Computed values

- Pb2CdS3 (lead cadmium sulfide) in I4/mmm: DFT (PBEsol) heat of formation -0.5 eV atom⁻¹
- Ag4Sc4SeTe7 in R3m: DFT (PBEsol) heat of formation -0.7 eV atom⁻¹
- YSc3In2N6 (yttrium scandium indium nitride) in Amm2: DFT (PBEsol) heat of formation -1.3 eV atom⁻¹
- Pb2Zn2SeTe3 in Pmm2: r2SCAN meta-GGA heat of formation -0.4 eV atom⁻¹
- intermetallic Ta2V4FeIr in Pm: HSE06 hybrid DFT (remark: doubtful: it includes the strain energy of another functional's geometry) heat of formation -0.2 eV atom⁻¹
- α-O2Pb in Pbcn: r2SCAN meta-GGA heat of formation -1.0 eV atom⁻¹ [lab value: formation enthalpy = -63.2 kcal/mol (α, 298 K)]
- CaMgGe (calcium magnesium germanide) in P-62m: SOGGA11 heat of formation -0.7 eV atom⁻¹
- C4H12AgN2O6 in C2/c: vdW-DF-cx (remark: doubtful: it includes the strain energy of another functional's geometry) heat of formation -0.6 eV atom⁻¹
- Ti8AsP3Sb4 in I4/mmm: MACE-MPA-0 (machine-learned potential) heat of formation -0.6 eV atom⁻¹
- MgVF6 (magnesium vanadium fluoride) in R-3: r2SCAN meta-GGA heat of formation -3.4 eV atom⁻¹
- intermetallic Ta2MoAl7Co in Cm: PET-OMat-S (machine-learned potential) heat of formation -0.2 eV atom⁻¹
- intermetallic Pt7Co in I4/mmm: r²SCAN-L (remark: not the ground state; doubtful: it includes the strain energy of another functional's geometry) heat of formation 0.0 eV atom⁻¹
- CsAu2As in Cmcm: DFT (PBEsol) heat of formation -0.3 eV atom⁻¹
- PdSnBi in R-3m: rVV10 heat of formation -0.3 eV atom⁻¹
- AsCsK2O4 in I-42m: rSCAN (remark: doubtful: it includes the strain energy of another functional's geometry) heat of formation -1.8 eV atom⁻¹
- BrHf2IN2 in Pmm2: r²SCAN+D3(BJ) heat of formation -2.0 eV atom⁻¹
- YC in F-43m: r²SCAN+SOC heat of formation 0.3 eV atom⁻¹
- AsMn2PPt10 in I4/mmm, magnetic ordering: ferromagnetic: HSE06 hybrid DFT heat of formation -0.6 eV atom⁻¹
- intermetallic WRu2Co in Pmm2: optB88-vdW (remark: doubtful: it includes the strain energy of another functional's geometry) heat of formation 0.0 eV atom⁻¹
- LiNaBi2Se4 in P2/m: r2SCAN meta-GGA heat of formation -0.8 eV atom⁻¹
- LaCuO3 (lanthanum copper oxide) in R-3c: AM05 heat of formation -2.1 eV atom⁻¹
- C13H6F4O4Te in P212121: DFT-LDA (remark: doubtful: it includes the strain energy of another functional's geometry) heat of formation -0.5 eV atom⁻¹
- Rb2SnSb2 in Ibam: DFT-LDA heat of formation -0.4 eV atom⁻¹
- intermetallic V2Rh2In in I4/mmm: DFT (PBEsol) heat of formation -0.4 eV atom⁻¹